When SrNi2As2 [P4/nmm] is calculated with DFT-r2SCAN, the reflectivity for light of wavelength 450 nm is 24 %, the reflectivity for light of wavelength 550 nm is 45 %, the reflectivity for light of wavelength 633 nm is 52 % and the reflectivity for light of wavelength 650 nm is 53 %. When Mo3Y2O12 [C2/c] is calculated with DFT-r2SCAN, the compression modulus is 79 GPa. When C16H13CuIN2P [P-1] is calculated with r²SCAN+rVV10 shifted to the HSE06 gap, the static index of refraction (electronic only) is 1.92, the optical dielectric constant is 3.68, the refractive index at 589 nm is 2.01, the long-wavelength birefringence is 0.167, the Δn(589 nm) is 0.176 and the Abbe value is 12. When CaSn(BO3)2 [R-3] is calculated with DFT-r2SCAN, the density of states effective mass for electrons is 0.73 mₑ, the Nc at 300 K is 1.6e+19 cm^-3, the energy separation to the next conduction band is 2.68 eV, the hole mass is 3.3 mₑ, the density of states effective mass of holes is 9.8 mₑ and the effective density of states for holes at T = 300 K is 7.7e+20 cm^-3.